DFT results

V-Pd compound VPd2 [Immm, #71], (010) plane strained biaxially by +2%, remaining dimensions unchanged by DFT-r2SCAN → avg. NN distance rNN 2.705 angstrom, minimum first-shell coordination distance d_min of Pd 2.705 angstrom, longest Pd–neighbour distance in the first coordination sphere 2.854 angstrom
Co3Ge2Se2 [R-3m, #166], fixed Co3Ge2S2 cell by DFT-PBEsol → avg. NN distance rNN 2.283 angstrom, average nearest-neighbor distance at the 3-coordinate Se site 2.197 angstrom